With PET-MAD-S 1.6 (machine-learned potential), we obtain for the neutral Se vacancy (site 4 of 6) in monoclinic TaWMoSe6 (Cm, monoclinic) (supercell size: 27 atoms, reference: pure elements) (remark: doubtful: it includes the strain energy of another functional's geometry) a ΔE_f of 3.11 eV.